Computed values

| Formula | Space group | System | Functional | Remark | Result |
|---|---|---|---|---|---|
| Na2BrF | P4/mmm, No. 123 | - | DFT (r2SCAN) | - | mean atomic volume 20.5 Å^3/atom |
| ilmenite zinc tin trioxide | - | +3.6% uniaxial strain along [0001] | r2SCAN+rVV10 | - | mean atomic volume 11.5 Å^3/atom |
| HgGeF6 | R-3, No. 148 | - | r2SCAN+rVV10 | - | harmonic average of the effective mass of holes over crystal directions 3.186 m0 |
| BaPbTe2 | R3m, No. 160 | - | B3LYP | - | calculated minimum direct band gap 2.402 eV |
| LiH2I | Pmmn, No. 59 | - | BEEF-vdW | - | mean atomic volume 22.3 Å^3/atom |
| YZr4O9 | P1, No. 1 | at 10 GPa | DFT (r2SCAN) | - | unit-cell edge length a 5.123 angstrom; cell parameter along the b axis 5.936 angstrom; length of lattice vector c 6.245 angstrom; mass density 6.069 g cm⁻³; average nearest-neighbor distance 2.085 angstrom; minimum first-shell distance around O 2.016 angstrom |
| NbPt2 | I4/mmm, No. 139 | - | BLYP | - | lowest ω_opt(Γ) (< 0 if imaginary) 86.16 cm-1 |
| Li2InCl3 | P-4m2 | at 4 GPa | DFT-PBEsol | without LO-TO splitting | top zone-centre optical mode 493 cm-1 |